| formula | space group | system | measured | method | result |
|---|---|---|---|---|---|
| vanadium tin sulfide (VSnS4) | C2/m, no. 12 | atomically thin sheet, 2-layer | - | LDA | calculated VBM–CBM gap 0.00 eV |
| 1T-PtSe2 | P-3m1 | Au substituting for Pt, 1 in 9 | - | rev-vdW-DF2 | substitutional energy 1.29 eV |
| Hf-Pt-Zn compound Hf5PtZn4 | P4/mmm, no. 123 | (1 0 1) face, 9.7 Å thick layer | - | r²SCAN | surface energy 2.00 J/m^2 |
| epsilon-Fe2N-type tungsten hemicarbide | - | gold-on-tungsten substitution, substitution level 1/18 | - | HSE06 | substitutional energy 2.69 eV |
| Ca-Sn-Bi compound CaSn2Bi2 | Cmcm, no. 63 | neutral vacant tin site (site 1 of 2), pure-element reservoirs, 30-atom supercell | - | r²SCAN | energy of formation 0.08 eV |
| AgCd2BSe4 | I-4, no. 82 | - | - | r²SCAN | cell volume per atom 23.9 Å3/atom |
| Ta-Nb-W compound Ta2Nb2W5 | Immm, no. 71 | - | - | PBEsol | cell volume per atom 16.4 Å3/atom |
| Mg2SiO4 | Fddd | (010) surface, 4.7 Å film | bulk Mg2SiO4 (forsterite, Pnma): band gap 8.7 eV (300 K, normal-incidence specular reflectance) | r²SCAN+D3(BJ) | calculated lowest direct band-gap energy E_dir 4.271 eV |